First-principles data

gas-phase reaction RhCp(CO)2 → Rh(CO)2 + Cp / a collision-limit estimate on r2SCAN-D4//PBE0-D3(BJ) (remark: not checked against measurements) / log10 of the upper limit to the high-pressure-limit rate constant (s⁻¹) at 200 °C: -19.7 / log10 of the upper limit to the high-pressure-limit rate constant (s⁻¹) at 300 °C: -12.7 / log10 of the upper limit to the high-pressure-limit rate constant (s⁻¹) at 400 °C: -7.8
the aqueous cleavage of the Ga-O bond of Ga(OH)2(H2O)-OGa(OH)2(H2O) (a cluster model of Ga2O3) by HF2⁻ with NH4⁺, 3 further explicit waters, etchant at 1 mol/L, its parts already together, a path on which the metal first binds the new group / ωB97M-V/SMD//B3LYP-D4 (remark: this method missed its lab check; the metal has fewer neighbors than in many solids, so may react far more easily than its film; the metal may hold too few waters; ωB97M-V's barriers on metals are below measured ones; forms with a further bridge, which can be much lower, were left out) / in vacuo electronic energy contribution to the free energy of activation at 25 °C: 21.3 kJ/mol / continuum solvation term of the activation Gibbs energy ΔG‡ at 25 °C: 16.7 kJ/mol / zero-point vibrational energy (ZPVE) contribution to the Gibbs energy of activation at 25 °C: -5.0 kJ/mol / finite-temperature enthalpy correction to the Gibbs free energy barrier (without ZPVE) at 25 °C: -0.3 kJ/mol / entropic contribution (−TΔS‡) to the Gibbs free energy of activation at 25 °C: -1.2 kJ/mol
CH3CH2CH2_ads → CH3CH2CH_ads + H_ads on silicon-terminated Mo3Si(110) / optB88-vdW//rev-vdW-DF2 (remark: the same calculation in rev-vdW-DF2 missed its lab check) / forward activation barrier from the adsorbed reactant: 0.96 eV
reaction RhBr(CO)3(g) + e⁻ → RhBr(CO)2⁺(g) + CO(g) + 2e⁻ / CCSD(T)//ωB97X-D3(BJ) (remark: not checked against measurements) / thermodynamic threshold energy at 0 K: 10.60 eV
the gas-phase dissociative electron attachment e⁻ + IrClBr2 → IrBr2⁻ + Cl / r2SCAN-D4//ωB97X-D3(BJ) (remark: not checked against measurements) / thermodynamic threshold energy at 0 K: -0.16 eV
EtOH adsorbed on amorphous Al2O3 with 7.2 F per nm², 0.90 intact molecules per nm² / r2SCAN+rVV10 (remark: one small patch, and a learned potential made the glass; the surface is metastable, as it has a lower form) / shortest O-Al bond length between adsorbate and surface: 1.91 Å / largest change in C-O bond length on adsorption: 0.052 Å / largest change in C-H bond length on adsorption: -0.012 Å
low-density amorphous structure of InGaZnO4 at 5.24 grams per cubic centimetre, O atom (neighbours Ga at 1.81 Å (which has 4 O), Ga at 1.86 Å (3 O), In at 2.39 Å (4 O); 3.21 Å from the defect) at an O vacancy holding one H (charge -1; as H on metal; the missing O was bonded to 2 Ga and 1 Zn; nearest metals Ga at 2.0 Å, Ga at 2.2 Å, In at 2.6 Å, Zn at 2.6 Å and Ga at 3.3 Å) / r2SCAN (remark: such values missed their lab check; a learned potential made the glass; it may ionize in a larger cell; metals trap two of the electrons, and in HSE06 such forms are almost never as stable as charge +1) / oxygen-17 quadrupolar coupling C_Q: 4.52 MHz / quadrupolar asymmetry: 0.51
(101) face of alpha-cristobalite SiO2 carrying 4.9 hydroxyls per square nanometre as single silanols, N atom (in C8H24N4Ta; bonded to 2 C and Ta; accepting an H bond from O; one of 4 alike) of the adsorbed product of the step O-H* + Ta(NMe2)5 → O-Ta(NMe2)4* + HNMe2, adsorbed at an areal density of 0.61/nm² / HSE06 ΔSCF on r2SCAN+rVV10 geometries (remark: its lab check passed, but had no case like this; the product may have lower forms) / N 1s BE (vs. E_vac of the adsorbate-free surface, one-point calibration to experiment): 403.60 eV
N2H4 on bare NiSi(010), Miller indices referred to the Pnma cell with b as the short axis, 0.89 intact molecules per nm² / vdW-DF2 (remark: the thin slab distorts; the surface is metastable, as it has a lower form; at best metastable, as a reacted form is lower in r2SCAN+rVV10) / shortest N-Si bond length between adsorbate and surface: 2.04 Å
AlNi (space group #221), boron at an interstitial site, P_B2H6 = P_H2 = 1 bar, solid solution only, compounds not considered / RPBE on rescaled r2SCAN geometries (remark: not checked against measurements) / base-10 logarithm of the solid solubility of boron at 100 °C in atoms per matrix atom: -29.6 / base-10 logarithm of the solid solubility of boron at 400 °C in atoms per matrix atom: -14.1 / base-10 logarithm of the solid solubility of boron at 800 °C in atoms per matrix atom: -6.8
WC (space group #187), isolated 0.76 nm thick (10-10) slab, 6 atomic planes, top and bottom surfaces differ, upper one terminated by C / r2SCAN (remark: this method missed its lab check on elements' work functions; magnetic here, unlike the bulk, perhaps spuriously) / work function Φ averaged over both faces: 5.39 eV
a free-standing (112) film of 8 cation layers cut from tetragonal (P42/nmc) Hf0.5Zr0.5O2, indexed on a 3.6 × 3.6 × 5.2 Å cell, Hf and Zr in alternate planes, at -3% biaxial strain, bare / PBEsol on r2SCAN+rVV10 geometries (remark: not checked against measurements; the film left that phase as it relaxed, and what it became depends on the search) / slab excess energy over the equally strained bulk, divided by the combined area of both faces: 1.459 J/m^2 / energy with respect to strain-free monoclinic bulk (P21/c): 554.3 meV per cation / absolute difference in E_vac between the top and bottom surfaces: 0.00 eV
aqueous cleavage of the Si-C bond of Si(OH)3-CH=CH2 (a cluster model of a low-k film, as made or after a plasma) by water, microsolvated by 3 additional waters, in pure water, direct adduct-free channel / ωB97M-V/SMD//B3LYP-D4 (remark: this method missed its lab check; a lower path may exist) / in vacuo electronic energy contribution to the free energy of activation at 25 °C: 120.0 kJ/mol / continuum solvation term of the activation Gibbs energy ΔG‡ at 25 °C: -0.9 kJ/mol / zero-point vibrational energy (ZPVE) contribution to the Gibbs energy of activation at 25 °C: -0.6 kJ/mol / finite-temperature enthalpy correction to the Gibbs free energy barrier (without ZPVE) at 25 °C: -4.0 kJ/mol / entropic contribution (−TΔS‡) to the Gibbs free energy of activation at 25 °C: 51.6 kJ/mol
gaseous GeCl2Br2, name: dibromodichlorogermane / ωB97M-V//ωB97X-D3(BJ) / Br 4p character of the excess-electron orbital in the relaxed anion: 45 % / Ge 4s character of the excess-electron orbital in the relaxed anion: 30 % / Cl 3p character of the excess-electron orbital in the relaxed anion: 13 % / Ge 4p character of the excess-electron orbital in the relaxed anion: 8 % / rms radius of the added electron's orbital at the anion equilibrium geometry: 2.5 Å
S substituting for Cu at the coincidence interface of Al-terminated θ-CuAl2(001) with Ti(0001), 1.08 nm² of interface per solute atom, supercell with 3:15 surface cells, rotation angle 15°, in-plane strains in Ti of 0.1% and -3.6% / PBEsol (remark: not checked against measurements; an idealized interface, with no sites tried inside the Ti; the partner has distorted; the interface was relaxed in a higher electronic state; the solute relaxes over 1 Å off that site) / ΔE_seg for the lowest-energy segregation site, bulk CuAl2 substitutional reference (negative = attractive): -2.48 eV
zinc-blende InP (space group #216), indium–phosphorus divacancy, charge -1, spin 1/2, about C3v symmetry, nucleus: P with 3 In at 2.51 to 2.53 Å, 4.83 Å from the atom with the most spin, mean of 3 alike / PBEsol on HSE06 geometries (remark: this charge is never the stable one; the isotropic part lacks core polarization; in a test radical the isotropic part was over 25% off the all-electron value) / isotropic ³¹P hyperfine coupling constant: 0.49 MHz / ³¹P dipolar HFC A_dip (A∥ = A_iso + 2A_dip): 0.98 MHz
reaction MoOCl4* + SiCl3* → MoOCl3* + SiCl4* on Si-terminated hexagonal MoSi2(10-11) / optB88-vdW//rev-vdW-DF2 (remark: the same calculation in rev-vdW-DF2 missed its lab check; further bonds break past the saddle) / transition-state energy relative to the separately adsorbed reactants: 0.91 eV
rock-salt MgO, nickel replacing magnesium, charge-neutral, N↑ − N↓ = 2 / r2SCAN + T-matrix (remark: not checked against measurements; leaves out scattering by the defect's spin or reorientation) / ν_res for phonon scattering: 6.1 THz
a Si dangling bond (backed by three O) near the interface of SiO2 on the polar faces of 4H-SiC, 4.6 Å into the amorphous SiO2 from interface 1, the Si face, (0001), of 4H-SiC against SiO2, total charge 0, reaction: Si• + HF → Si-F + H / r2SCAN + transition-state theory with a kT/h prefactor (remark: one path at one site in one model; the released atom ends up bonded, not free; an end point may not be fully relaxed; more than one step, with one saddle converged; the reactants have a lower arrangement; not checked against measurements) / log10 k_f (k_f in s⁻¹, ZPE-corrected) at 125 °C: 4.6 / log10 k_f (k_f in s⁻¹, ZPE-corrected) at 400 °C: 8.2
zinc-blende GeSi (space group F-43m), Ca on Si's site, ordered model, charge -2, Ca relaxed off the site, no free-carrier scattering, 1e20 defects/cm³ / HSE06 (partly with r2SCAN force constants) + T-matrix and Boltzmann transport (remark: the same calculation in r2SCAN missed its lab check on dopants that give free carriers; from a small supercell, whose images affect the defect strongly; the real, disordered material conducts heat much less well) / mean phonon scattering rate at 0.5 THz due solely to defect-induced IFC changes: 0.067 ns⁻¹ / mean phonon scattering rate at 1 THz due solely to defect-induced IFC changes: 1.3 ns⁻¹ / mean phonon scattering rate at 1.5 THz due solely to defect-induced IFC changes: 12 ns⁻¹ / mean phonon scattering rate at 2 THz due solely to defect-induced IFC changes: 210 ns⁻¹ / mean phonon scattering rate at 3 THz due solely to defect-induced IFC changes: 130 ns⁻¹ / mean phonon scattering rate at 4 THz due solely to defect-induced IFC changes: 98 ns⁻¹
Au3Zr (space group #59), orientation-averaged, single crystal, fully diffuse surfaces, a < b / r2SCAN+SOC + a Boltzmann size-effect model (remark: not checked against measurements; its bulk resistivity comes from a calculation that missed its lab check) / ρ_film (5 nm, 295 K): 55.3 μΩ·cm / ρ_film (10 nm, 295 K): 46.5 μΩ·cm / ρ_film (20 nm, 295 K): 42.2 μΩ·cm / ρ_film (50 nm, 295 K): 39.8 μΩ·cm
reaction Mo(N(CH3)2)4* → Mo(CH3NCH2)(N(CH3)2)3* + H* on Mo(321) / r2SCAN+rVV10//rev-vdW-DF2 (remark: this method puts whole depositions too far uphill) / reaction energy for separately adsorbed reactants and products: -0.91 eV
MoP (space group P-6m2), free-standing 1.11 nm thick (0001) film, 7 atomic layers, both faces Mo-terminated, 300 K, current along [11-20] / r2SCAN (remark: not checked against measurements) / conductance per unit width in the ballistic limit: 8.11 G₀/nm / ballistic electrical conductance divided by cross-section area: 0.565 ×10¹⁵ S/m² / bulk-normalized ballistic conductance per area: 0.942 / σ/σ_bulk (same constant τ): 0.475
AbA-BcB-AbA-BcB-stacked 4-layer MoSe2, sites labeled bottom to top, uppercase for anions, carriers induced equally by top and bottom gates, Fermi-Dirac occupations at 300 K, frozen geometry / LDA (remark: not checked against measurements; rough if the carriers fill a light pocket) / Fermi level measured upward from the valence band edge for a 2D hole concentration of 3×10¹³ cm⁻²: -62 meV / Fermi level measured upward from the valence band edge for a 2D hole concentration of 1×10¹³ cm⁻²: -12 meV / Fermi level measured upward from the valence band edge for a 2D hole concentration of 0.3×10¹³ cm⁻²: 28 meV / μ − E_CBM at an areal electron density of 0.3×10¹³ cm⁻²: -67 meV / μ − E_CBM at an areal electron density of 1×10¹³ cm⁻²: -34 meV / μ − E_CBM at an areal electron density of 3×10¹³ cm⁻²: 2 meV
amorphous Si3N4 slab terminated by NH2 (4.3 nm⁻²) and NH (4.3 nm⁻²), Cl atom (bonded to Cl; accepting an H bond from N) of intact adsorbed Cl2, adsorbed at an areal density of 0.86/nm² / HSE06 ΔSCF on r2SCAN+rVV10 geometries (remark: its lab check passed, but had no case like this; one small patch, and a learned potential made the glass; the surface is metastable, as it has a lower form; less sure, as electrons probably drifted into a level that the hole pulls down) / Cl 2p3/2 BE (vs. E_vac of the adsorbate-free surface, one-point calibration to experiment): 202.09 eV
CH3NCH2* + O* → CH3NCH* + OH* step on the (0001) surface of Ru / optB88-vdW//rev-vdW-DF2 (remark: the same calculation in rev-vdW-DF2 missed its lab check) / transition-state energy relative to the separately adsorbed reactants: 1.40 eV
amorphous In-Ga-Zn-O (In:Ga:Zn = 3:1:2), O atom (neighbours Ga at 1.89 Å (which has 4 O), Ga at 1.90 Å (3 O), Zn at 2.05 Å (4 O), Zn at 2.37 Å (4 O); 2.36 Å from the defect) at an O vacancy (charge 0; the missing O was bonded to 1 In, 1 Ga and 2 Zn; nearest metals Ga at 1.7 Å, In at 1.9 Å, Zn at 2.4 Å, Zn at 2.9 Å and Zn at 2.9 Å) / r2SCAN (remark: such values missed their lab check; a learned potential made the glass; includes a lasting rearrangement of the glass) / oxygen-17 quadrupolar coupling C_Q: 3.69 MHz / quadrupolar asymmetry: 0.38
[TiO(C2H3O2)2(H2O)2] dissolved in water, distorted pentagonal bipyramidal, singlet, ligand bound by 4 carboxyl O; ligand, in any protonation state: acetate / B3LYP-D4/C-PCM with no outer waters / shortest Ti–ligand bond distance among the carboxyl O donors: 2.127 Å / longest bond distance between Ti and a carboxyl O of the ligand: 2.142 Å / Ti–O(oxido) bond length: 1.639 Å / length of the shortest Ti–OH₂ bond: 2.152 Å / longest Ti–water bond distance: 2.372 Å
rearranged fluorinated β-Ga2O3(010) surface (terminal and bridging F) at an adsorbed HF coverage of 5.8 nm⁻², surface unit cell of 1.37 nm² / r2SCAN+rVV10 (remark: a rebuilt layer, which a real surface needn't reach) / shift of the vacuum level from the unmodified surface, relative to the potential deep in the slab: -1.84 eV
SiI3N(C(CH3)(NCH3))(CH3) adsorbed on Ni-terminated δ-Ni2Si(100) (axes b < a < c) / detailed balance with unit sticking on optB88-vdW//rev-vdW-DF2 (remark: the same calculation in rev-vdW-DF2 missed its lab check on binding energies; a lower, chelated state may have been missed; some starts fell apart, so it may be short-lived) / log10(k_des/s⁻¹) at 200 °C: -1.6 / log10(k_des/s⁻¹) at 300 °C: 2.2 / log10(k_des/s⁻¹) at 400 °C: 4.8
amorphous In-Ga-Zn-O (In:Ga:Zn = 1:4:1), O atom (bonded to 4 Ga at 1.84 to 2.28 Å), pristine structure from quench run 1 / HSE06 on r2SCAN geometries (remark: such values missed their lab check; a learned potential made the glass) / oxygen-17 quadrupolar coupling C_Q: 4.43 MHz
rock salt AlN with Er on 33.3% of the cation sites, stress-free, one quasi-random Al32Er16N48 cell / HSE06 on r2SCAN+rVV10 geometries (remark: this method missed its lab check; 4f levels left out) / calculated band gap E_g (counting any defect levels): 2.81 eV